compound & space group & system & theory & remark & result \\
\hline
the reaction HCl* → Cl* + H* on Ir(111) precovered with 6.8 Cl per nm² & - & 1.03 nm² cell & r2SCAN+rVV10//rev-vdW-DF2 & the same calculation in rev-vdW-DF2 missed its lab check on clean surfaces' barriers; any barrier to entering the layer is left out & E$_{TS}$ relative to the gas-phase reactant -0.33 eV \\
zinc-blende SiGe & F-43m & vacancy of Si, an ordered alloy, charge +1, spin 1/2, about C3v symmetry, nucleus: Ge with 3 Si at 2.40 to 2.42 Å, 3.78 Å from the atom with the most spin, mean of 3 alike & r2SCAN on HSE06 geometries & sensitive to the k-mesh & N↑ − N↓ in the atom's Voronoi cell 0.046 electrons \\